Crystal & Space group & System & Method & Result \\
\hline
ordered BaZr$_{0.5}$Ti$_{0.5}$O$_{3}$ & P4mm, #99 & keeping the Pb$_{2}$ZrTiO$_{6}$ lattice & DFT (LDA) & frequency of the lowest Γ-point optical mode (negative values denote imaginary frequencies) -63.15 1/cm; average ε$_{∞}$ 5.528; zero-frequency electronic refractive index (directional average) 2.351; birefringence (n$_{e}$ − n$_{o}$) -0.092 \\
AsFMgZn & P$\bar{6}$m2, #187 & - & DFT-PBEsol & frequency of the lowest Γ-point optical mode (negative values denote imaginary frequencies) -130.7 1/cm \\